r²SCAN run on monoclinic ZrO2 (P21/c), Ca on Zr's site next to interstitial F, charge -3 (remark: such values missed their lab check, which had only other elements) finished: initial-state shift in Zr 3d core-electron binding energy (ΔCEBE) from its perfect-crystal value, for a single atom 2.8 Å from the defect center = -0.57 eV, initial-state shift in Zr 3d core-electron binding energy (ΔCEBE) from its perfect-crystal value, for a single atom 3.2 Å from the defect center = -0.33 eV
r²SCAN run on ordered Hf0.5Zr0.5O2 (Pc, monoclinic), scandium on the hafnium site complexed with the oxygen vacancy, polar orthorhombic phase, Hf and Zr in alternate (001) planes, charge +1, on the O site with 2 Hf at 2.04 to 2.13 Å and 1 Zr at 2.17 Å (remark: such values missed their lab check, which had only other elements) finished: initial-state shift in Zr 3d core-electron binding energy (ΔCEBE) from its perfect-crystal value, for a single atom 3.2 Å from the defect center = 0.18 eV, initial-state shift in Zr 3d core-electron binding energy (ΔCEBE) from its perfect-crystal value, for a single atom 5.5 Å from the defect center = 0.40 eV